Calculated properties

formula & case & theory & result \\
\hline
bulk fcc Cu without defects & pulled perpendicular to (114) at 0 K, transverse strains and shear held at zero, in the smallest cell, which rules out slip & DFT-r2SCAN & mean lateral stress (at the highest normal stress, tension positive) 16.2 GPa \\
the (112)[1-10] symmetric tilt grain boundary in C11b MoSi2 & pulled along its normal at 0 K with the lateral lattice held, 42-site bicrystal 4.5 Å across at its narrowest with boundaries 14 Å apart, 450 eV cutoff & DFT-r2SCAN & mean lateral stress (at the highest normal stress, tension positive) 7.5 GPa; shear stress on the boundary plane (at the highest normal stress) 0.0 GPa \\